Computed values

| compound | symmetry | theory | result | experiment |
|---|---|---|---|---|
| Y2SbTe | P4/mmm, No. 123 | the Boltzmann equation for a metal (on r²SCAN's electron-phonon coupling, with PBEsol's spin-orbit correction) | electronic mean free path ℓ at T = 300 K 8.7 nm; resistivity due to electron-phonon scattering at 300 K 23.68 μΩ·cm; electrical resistivity of a square nanowire 8 nm wide at 300 K (r2SCAN, with any SOC correction) 35.3 μΩ·cm; r2SCAN Drude scattering time τ of electrons at 300 K, including any SOC correction 10.7 fs; resistivity anisotropy ρ_max/ρ_min (r2SCAN, with any spin-orbit correction) 1.13; ρph(300 K) along the best-conducting direction (r2SCAN, SOC-corrected where applicable) 21.86 μΩ·cm | - |
| titanium oxide (Ti3O) | P-31c, No. 163 | phonons alone in PBEsol, at 300 K | electronic mean free path ℓ at T = 300 K 2.8 nm | - |
| La3S4 | I-43d | phonons alone in r²SCAN, at 300 K | electronic mean free path ℓ at T = 300 K 0.8 nm; resistivity due to electron-phonon scattering at 300 K 356.55 μΩ·cm | resistivity = 350 μΩ cm (cubic, 300 K) |
| α-pentatantalum trisilicide | I4/mcm, No. 140 | the Boltzmann equation for a metal (on r²SCAN's electron-phonon coupling, with PBEsol's spin-orbit correction) | electronic mean free path ℓ at T = 300 K 6.0 nm; resistivity due to electron-phonon scattering at 300 K 32.25 μΩ·cm; electrical resistivity of a square nanowire 8 nm wide at 300 K (r2SCAN, with any SOC correction) 53.5 μΩ·cm; r2SCAN Drude scattering time τ of electrons at 300 K, including any SOC correction 11.6 fs; resistivity anisotropy ρ_max/ρ_min (r2SCAN, with any spin-orbit correction) 1.06; ρph(300 K) along the best-conducting direction (r2SCAN, SOC-corrected where applicable) 31.66 μΩ·cm | resistivity = 108 μΩ cm |
| Hf2SbO2 | I4/mmm, No. 139 | phonons alone in PBEsol, at 300 K | electronic mean free path ℓ at T = 300 K 9.7 nm | - |
| Sc4TiN5 | I4/mmm | phonons alone in PBEsol, at 300 K | electronic mean free path ℓ at T = 300 K 11.3 nm | - |
| Zr3O | R-3c | phonons alone in r²SCAN, at 300 K | electronic mean free path ℓ at T = 300 K 6.2 nm; resistivity due to electron-phonon scattering at 300 K 57.49 μΩ·cm | - |
| Y3Rh2Au3 | P-62m | phonons alone in r²SCAN, at 300 K | electronic mean free path ℓ at T = 300 K 6.92 nm | - |
| CdIn5O8 | F-43m | phonons alone in PBEsol, at 300 K | electronic mean free path ℓ at T = 300 K 14.2 nm | - |
| zirconium niobium carbide (ZrNbC2) | R-3m, No. 166 | phonons alone in r²SCAN, at 300 K | electronic mean free path ℓ at T = 300 K 5.1 nm; resistivity due to electron-phonon scattering at 300 K 22.47 μΩ·cm | Zr0.5Nb0.5C (alloy, Fm-3m): resistivity = 68 μΩ cm (before irradiation) |
| Cu6ZnGe | P-6m2 | phonons alone in PBEsol, at 300 K | electronic mean free path ℓ at T = 300 K 14.2 nm | - |
| zirconium germanide (Zr3Ge2) | P4/mbm, No. 127 | phonons alone in PBEsol, at 300 K | electronic mean free path ℓ at T = 300 K 4.5 nm | - |
| scandium bismuth telluride (Sc2BiTe) | R-3m, No. 166 | the Boltzmann equation for a metal (on r²SCAN's electron-phonon coupling, with PBEsol's spin-orbit correction) | electronic mean free path ℓ at T = 300 K 5.4 nm; resistivity due to electron-phonon scattering at 300 K 32.32 μΩ·cm; electrical resistivity of a square nanowire 8 nm wide at 300 K (r2SCAN, with any SOC correction) 56.1 μΩ·cm; r2SCAN Drude scattering time τ of electrons at 300 K, including any SOC correction 9.6 fs; resistivity anisotropy ρ_max/ρ_min (r2SCAN, with any spin-orbit correction) 1.05; ρph(300 K) along the best-conducting direction (r2SCAN, SOC-corrected where applicable) 31.35 μΩ·cm | - |
| titanium vanadium phosphide (TiVP) | Pnma, No. 62 | phonons alone in PBEsol, at 300 K | electronic mean free path ℓ at T = 300 K 6.0 nm | - |
| hafnium vanadium phosphide (HfVP) | Pnma, No. 62 | the Boltzmann equation for a metal (on r²SCAN's electron-phonon coupling, with PBEsol's spin-orbit correction) | electronic mean free path ℓ at T = 300 K 6.1 nm; resistivity due to electron-phonon scattering at 300 K 44.31 μΩ·cm; electrical resistivity of a square nanowire 8 nm wide at 300 K (r2SCAN, with any SOC correction) 65.6 μΩ·cm; r2SCAN Drude scattering time τ of electrons at 300 K, including any SOC correction 16.3 fs; resistivity anisotropy ρ_max/ρ_min (r2SCAN, with any spin-orbit correction) 1.38; ρph(300 K) along the best-conducting direction (r2SCAN, SOC-corrected where applicable) 39.78 μΩ·cm | - |
| Ag-Zn-Sn compound Ag6ZnSn | Pmm2, No. 25 | phonons alone in r²SCAN, at 300 K | electronic mean free path ℓ at T = 300 K 11.2 nm | - |
| Nb3GaC2 | P63/mmc | phonons alone in PBEsol, at 300 K | electronic mean free path ℓ at T = 300 K 5.6 nm | - |
| scandium nitride (Sc4N3) | R-3m, No. 166 | phonons alone in r²SCAN, at 300 K | electronic mean free path ℓ at T = 300 K 12.0 nm; resistivity due to electron-phonon scattering at 300 K 23.16 μΩ·cm | - |
| Sc5PS4 | Immm, No. 71 | phonons alone in PBEsol, at 300 K | electronic mean free path ℓ at T = 300 K 4.9 nm | - |
| Y4PtAg3 | Im-3m | phonons alone in r²SCAN, at 300 K | electronic mean free path ℓ at T = 300 K 5.93 nm | - |
| In2SbSe | P4/mmm | phonons alone in PBEsol, at 300 K | electronic mean free path ℓ at T = 300 K 8.0 nm | - |
| yttrium platinum phosphide (YPt8P2) | C2/m, No. 12 | phonons alone in PBEsol, at 300 K | electronic mean free path ℓ at T = 300 K 6.4 nm | - |
| calcium nickel silicide (CaNi2Si) | P63/mmc, No. 194 | phonons alone in r²SCAN, at 300 K | electronic mean free path ℓ at T = 300 K 9.2 nm; resistivity due to phonon scattering at 300 K, calculated with the r2SCAN functional and any correction for spin-orbit interaction 11.62 μΩ·cm | - |
| calcium zinc silicide (CaZnSi) | P63/mmc, No. 194 | phonons alone in r²SCAN, at 300 K | electronic mean free path ℓ at T = 300 K 17.7 nm; resistivity due to phonon scattering at 300 K, calculated with the r2SCAN functional and any correction for spin-orbit interaction 80.39 μΩ·cm | - |
| dysprosium aluminum germanide (DyAlGe) | Cmcm, No. 63 | phonons alone in PBEsol, at 300 K | electronic mean free path ℓ at T = 300 K 11.7 nm | - |
| ScTa4C4 | I4/m | phonons alone in PBEsol, at 300 K | electronic mean free path ℓ at T = 300 K 17.8 nm | - |
| titanium molybdenum carbide (Ti2Mo2C3) | C2/m, No. 12 | phonons alone in r²SCAN, at 300 K | electronic mean free path ℓ at T = 300 K 7.5 nm; resistivity due to electron-phonon scattering at 300 K 21.45 μΩ·cm | - |
| Ca-Pd-Ga compound Ca2Pd2Ga | C2/c, No. 15 | phonons alone in r²SCAN, at 300 K | electronic mean free path ℓ at T = 300 K 20.8 nm; resistivity due to phonon scattering at 300 K, calculated with the r2SCAN functional and any correction for spin-orbit interaction 18.90 μΩ·cm | - |
| K-Ag-In compound KAg3In2 | Cmcm, No. 63 | phonons alone in PBEsol, at 300 K | electronic mean free path ℓ at T = 300 K 7.7 nm | - |
| TiNbB4 | Immm | phonons alone in PBEsol, at 300 K | electronic mean free path ℓ at T = 300 K 17.9 nm | - |
| bismuth scandium oxide (BiSc2O2) | I4/mmm, No. 139 | phonons alone in PBEsol, at 300 K | electronic mean free path ℓ at T = 300 K 6.7 nm | - |
| La-Mg-Ag compound LaMg4Ag2 | P42/mnm, No. 136 | phonons alone in r²SCAN, at 300 K | electronic mean free path ℓ at T = 300 K 9.1 nm; resistivity due to phonon scattering at 300 K, calculated with the r2SCAN functional and any correction for spin-orbit interaction 26.67 μΩ·cm | - |